Crystal; Symmetry; System; Theory; Remark; Formation enthalpy [eV]
trigonal In4Ga2AsSb5; No. 156; neutral Sb antisite on the In site (site 1 of 4), 36-atom cell, from the pure elements; SOGGA; doubtful: it includes the strain energy of another functional's geometry; 1.23
monoclinic SnGe10Si; No. 8; neutral Ge-site vacancy (site 5 of 10), 36-atom cell, from the pure elements; hybrid DFT (HSE06); doubtful: it includes the strain energy of another functional's geometry; 1.84